1. low-k organosilicate glass (SiCOH) with a 1:3 CH3:Si ratio (Si₃₀C₁₀O₅₅H₃₀ supercell), reaction Si-CH3 + HF → Si-F + CH4 of one molecule with one Si-CH3 bond, final state of the reaction at one representative bond, initial d(Si–C) = 1.83 Å, attacked Si bound to 3 O + 1 C, leaving C to 3 H + 1 Si, initial angles to the bond at C = 110°, 111°, 112°: r2SCAN+rVV10 (remark: the glass is a bond-switching model) partial charge of the attacked silicon from Bader analysis 3.28 e, net atomic charge of the molecule's F from Bader analysis -0.84 e
2. polar Pca2₁ ZrO₂ containing Lu on 6.25% of cation sites together with compensating O-site vacancies on 1.56% of O sites, zero external stress, single Zr₃₀Lu₂O₆₃ SQS cell, concerted ferroelectric switching via tetragonal geometry: PBEsol (remark: the same calculation in r2SCAN+rVV10 missed its lab check; real films switch at far lower fields) theoretical intrinsic coercivity from the steepest slope of the polarization-reversal path, forward 7.9 MV/cm, Ec,int from the path's maximum slope, backward direction 6.9 MV/cm